Computed values

orthorhombic yttrium indium oxide, external pressure of 6 GPa by DFT-r2SCAN -> longest In bond length in the first coordination shell 2.171 angstrom, volumetric strain -3.416 %
In3Ga2P3As2 (Imm2, orthorhombic), (001)-plane biaxial strain: -1% by DFT-HSE06 -> longest In bond length in the first coordination shell 2.604 angstrom, lattice strain perpendicular to the (001) planes 0.961 %